Si4O5N2 (amorphous), reaction Si-O + HCl → Si-Cl + H-O of one molecule with one Si-O bond, transition structure for one 1.62 Å bond taken as typical, between an attacked Si with 3 O and 1 N nearest neighbours and a leaving O with 2 Si at 124° to the bond; r²SCAN+rVV10 (remark: a learned potential made the glass; the attacked bond doesn't fully break); imaginary wavenumber with the rest of the glass held still: 249 cm-1; distance from the attacked Si to the leaving O: 1.85 Å; distance from the attacked Si to the molecule's Cl: 2.21 Å; distance from the molecule's Cl to the transferred H: 2.99 Å; distance from the leaving O to the transferred H: 0.97 Å
alpha-quartz GeO2 (space group P3121), N on O's site next to Y on Ge's site, charge +1, spin 1/2, about C1 symmetry; DD-PBE0 on HSE06 geometries (remark: a lower, rearranged state exists); net spin on all the Ge atoms: 0.00 electrons; net spin on all the N atoms: 0.70 electrons; net spin on all the O atoms: 0.29 electrons; net spin on all the Y atoms: 0.00 electrons
amorphous In-Zn oxide (In:Zn = 1:2), Zn atom (with a share of the trapped electrons; neighbours O at 2.00, 2.08 and 2.24 Å; nearest metal Zn at 2.44 Å; 1.53 Å from the defect) at an O vacancy (charge 0; the missing O was bonded to 3 Zn; nearest metals Zn at 1.5 Å, Zn at 1.7 Å, Zn at 1.7 Å, Zn at 2.9 Å and Zn at 3.2 Å); r²SCAN ΔSCF (remark: not checked against measurements; a learned potential made the glass); core-level Zn 2p binding-energy shift (relative to its element's mean in the defect-free film): 0.35 eV
WOF4* → WF4* + O* on H-precovered, Si-terminated tetragonal WSi2(112) (7.2 H/nm²), A = 1.24 nm²; harmonic transition-state theory on optB88-vdW//rev-vdW-DF2 (remark: the same calculation in rev-vdW-DF2 missed its lab check on clean surfaces' barriers; DFT didn't follow the whole path; may be too fast, as any rise to the separated fragments isn't counted); log10 of the forward rate constant in s⁻¹ (200 °C): -1.7; log10 of the forward rate constant in s⁻¹ (300 °C): 0.5; log10 of the forward rate constant in s⁻¹ (400 °C): 2.1; log10 of the reaction probability per collision from the gas (300 °C, if the layer doesn't block it): -10.8
the reaction CCCHCHCO* → CCHCHCC* + O* on Rh(100); harmonic transition-state theory on RPBE//rev-vdW-DF2; log10 of the forward rate constant in s⁻¹ (200 °C): 0.5; log10 of the forward rate constant in s⁻¹ (300 °C): 2.7; log10 of the forward rate constant in s⁻¹ (400 °C): 4.3; log10 of the backward rate constant in s⁻¹ (300 °C, per site at unit coverages): 4.4
non-crystalline In–Ga–Zn oxide with [In]:[Ga]:[Zn] = 4:2:3, O atom (bonded to 2 In, 1 Ga and 1 Zn; 2.82 Å from the defect) at an O vacancy with one H 3.4 Å away (charge -1; as H on metal; the missing O was bonded to 1 In, 1 Ga and 2 Zn; the metals nearest to the vacant site are In at 1.4 Å, In at 2.1 Å, In at 2.1 Å, Zn at 3.0 Å and Ga at 3.4 Å); HSE06 on r²SCAN geometries (remark: such values missed their lab check; a learned potential made the glass; metals trap two of the electrons, and in HSE06 such forms are almost never as stable as charge +1); quadrupole coupling C_Q of ¹⁷O: -2.34 MHz
interstitial H in amorphous In-Al-O with an In/Al atomic ratio of 2/1, q = -1, H–In = 1.82 and 2.01 Å, nearest O at 2.37 Å from H; DFT (r2SCAN) (remark: a learned potential made the glass; this method's wavenumbers just missed their lab check); highest harmonic wavenumber of H: 1455 cm-1; Bader charge of H: -0.41 e
Co_Al at the IrAl(110)/α-quartz SiO2(0001) coincidence interface with O-terminated SiO2, 1 solute per 1.27 nm², 10:6 surface unit cell match, twist angle 0°, SiO2 strain 1.4% and -0.6%; DFT-PBEsol (remark: not checked against measurements; an idealized interface, with no sites tried inside the SiO2; the partner has distorted); segregation energy from a substitutional site in bulk IrAl (negative if bound) (most stable site): 0.56 eV
adsorbate-free Al(111) surface, ordered monolayer of the thiol C11H25NS (R-SH → RS* + ½ H2, R = 11-aminoundecyl), 4.15 × 10¹⁴ molecules/cm², 2 per cell; BEEF-vdW on rev-vdW-DF2 geometries (remark: not checked against measurements); work function of the uncoated surface: 4.27 eV
formation of C2H5* and I* from CH3CH2I* on the Ir(111) slab with EtCp preadsorbed at a surface density of 1.9 nm⁻², A = 1.61 nm²; r²SCAN+rVV10//rev-vdW-DF2 (remark: the same calculation in rev-vdW-DF2 missed its lab check on clean surfaces' barriers; further bonds break past the saddle); activation barrier from the adsorbed reactant: 0.32 eV; reverse activation barrier from the separately adsorbed products: 1.77 eV
clean InP(110) slab, surface In atom (bonded to 3 P, and to Cl of the adsorbate; 0.3 Å below the adsorbate-free surface's top heavy atom) beside reacted SiHCl3 (split into Cl2HSi (on P) and Cl (on In)), adsorbed at an areal density of 0.68/nm²; r²SCAN ΔSCF on r²SCAN+rVV10 geometries (remark: its lab check passed, but had no case like this; other products may be lower); core-level In 3d5/2 binding-energy shift (relative to the substrate's own line): 0.10 eV; initial-state part of the In 3d5/2 shift (relative to the substrate's own line): -0.21 eV; final-state (screening) part of the In 3d5/2 shift (relative to the substrate's own line): 0.31 eV
1.4×10²¹ cm⁻³ S-doped GaAlAs2 (P-4m2 host, As-site dopant fraction 6.25%), neutral dopants arranged periodically in an ordered alloy, fixed undoped r2SCAN cell, without spin-orbit interaction; HSE06 on r²SCAN geometries (remark: this method missed its lab check); rise of the absorption edge (undoped host with as many electrons in rigid bands): 0.486 eV; optical effective mass (undoped host with as many electrons in rigid bands): 0.356 m_e; unscreened plasma energy (undoped host with as many electrons in rigid bands): 2.30 eV
monoclinic ZrO2, V_O-Ti_Zr complex, charge -1, spin 1/2, on the O site with 3 Zr at a mean 2.09 Å, about C1 symmetry, nucleus: O with 2 Zr at 2.03 to 2.05 Å and 1 Ti at 2.06 Å, 2.06 Å from the atom with the most spin; r²SCAN on HSE06 geometries (remark: in a test radical the isotropic part was over 25% off the all-electron value); isotropic ¹⁷O hyperfine coupling a: 4.76 MHz; axial ¹⁷O hyperfine coupling b (A∥ = a + 2b): -1.72 MHz
gaseous Re(NH2NH)F5; ωB97X-D3(BJ) (remark: spin-contaminated); dipole moment: 8.76 D
CH3CH(CH3)NCHCH3 adsorbed on Al-terminated Ni2Al3(10-11); detailed balance with unit sticking on RPBE//rev-vdW-DF2 (remark: the same calculation in rev-vdW-DF2 missed its lab check on binding energies); log10 of the desorption rate constant in s⁻¹ (200 °C): 8.1; log10 of the desorption rate constant in s⁻¹ (300 °C): 10.0; log10 of the desorption rate constant in s⁻¹ (400 °C): 11.2
non-crystalline In–Ga–Zn oxide with [In]:[Ga]:[Zn] = 1:1:4, Zn atom (bonded to 4 O; 3.38 Å from the defect) at an O vacancy with one H 3.4 Å away (charge -1; as H on metal; the missing O was bonded to 1 Ga and 2 Zn; the metals nearest to the vacant site are Zn at 1.6 Å, Zn at 1.7 Å, Zn at 2.1 Å, Zn at 2.2 Å and Zn at 3.3 Å); HSE06 on r²SCAN geometries (remark: such values missed their lab check; a learned potential made the glass; it may ionize in a larger cell; metals trap two of the electrons, and in HSE06 such forms are almost never as stable as charge +1; includes a lasting rearrangement of the glass); quadrupole coupling C_Q of ⁶⁷Zn: 18.6 MHz